Calculated properties

We ran RPBE ΔSCF on r2SCAN+rVV10 geometries on a Ru atom (in C5H5Ru; bonded to 5 C, and to O and Ru of the surface) of the adsorbed product of the step RuCp2 → Ru(C5H5)* + C5H5* on Ru(0001) surface with a 1/4 ML p(2×2) oxygen adlayer in hcp hollow sites (surface concentration Γ = 0.99 nm⁻²) (remark: its lab check passed, but had no case like this; the product may have lower forms; less sure for a transition metal in a compound) and found that its Ru 3d5/2 BE (vs. E_F, one-point calibration to experiment) is 279.69 eV and its Ru 3d5/2 chemical shift referenced to the substrate's own Ru 3d5/2 line is -0.30 eV.